Calculated properties

PtCu4Co2Mn (No. 42) was studied in PBEsol, where its V/N equals 12 A^3/atom. Within PBEsol, In2SrAs2 (No. 166) is found to have a formation energy per atom of -0.6 eV/atom. AuRbC2 (No. 123) was studied in SOGGA11 (remark: doubtful: it relaxed to a cell whose proportions differ from the given one's by over 8%), where its bulk modulus B equals 25 GPa. Within PBEsol, Hg2Sn4S3Te3 (No. 6) (pressurized to 4 GPa) is found to have a V/N of 27 A^3/atom. CuSc6TeSe (No. 189) was studied in r2SCAN+SOC, where its formation energy per atom equals -0.8 eV/atom. PbSrH2O2ClBr (No. 156) (uniaxial [11-20] strain of +0.8%) was studied in r2SCAN, where its electron band mass equals 0.51 m0. MgCdNi4Ga2 (Cmmm) (on the lattice of MgCdPt4Ga2) was studied in HSE03, where its calculated E_g equals 0.0 eV. Within PBEsol, La4Zn3 (R-3) is found to have a stiffness matrix element C33 of 79.92 GPa, a stiffness matrix element C44 of 13.91 GPa, a Voigt-Reuss-Hill Poisson ratio ν_VRH of 0.345, an isotropic aggregate V_P of 3.139 km/s, a transverse wave speed c_T in a polycrystalline solid of 1.528 km/s and a Debye temperature from elastic constants of 172.8 K. Within BEEF-vdW, In2Cu2Pt2TiHf (No. 82) is found to have a mean density of states in a window of roughly ±0.4 eV centred on E_F of 0.516 states/eV per atom. MnMg2Se3 (No. 44) (pressurized to 1 GPa) was studied in PBEsol, where its largest atomic spin magnetic moment equals 4.231 Bohr magnetons, its MAE per atom (> 0 for easy axis) equals -0.013 meV per atom, its MAE density (easy axis if positive) equals -0.084 MJ/m³ and its orbital moment m_orb of the most strongly magnetic element equals 0.011 Bohr magnetons. Within MACE-MPA-0 (machine-learned potential), Ag3Ni6Ru (No. 156) is found to have a formation energy per atom of 0.2 eV/atom. Sc2AsSb (No. 166) (+1.5% isotropic strain within the (10-10) plane) was studied in PET-OMAD-S (machine-learned potential), where its V/N equals 22 A^3/atom. Within r2SCAN, Pb2Si3O8 (No. 12) (remark: doubtful: it relaxed to a cell whose proportions differ from the given one's by over 8%) is found to have a formation energy per atom of -2.4 eV/atom. Within PBEsol, InAgOS (No. 14) is found to have a crystal density of 5.898 g/cm3, a mean nearest-neighbor separation of 2.288 angstrom, a unit-cell parameter a of 9.468 angstrom, a cell parameter along the b axis of 5.636 angstrom, a c of 5.717 angstrom and a β (conventional cell) of 91.53 deg. VRbSiO4 (No. 33) was studied in r2SCAN, where its net magnetic moment μ equals 0.3 μB/atom. AlSc4AgSe8 (No. 111) (uniaxial [100] strain of -2.4%) was studied in HSE06, where its calculated minimum vertical band gap equals 2.556 eV, its E_strain equals 1.054 meV per atom and its uniaxial stress (tension positive) equals -0.350 GPa.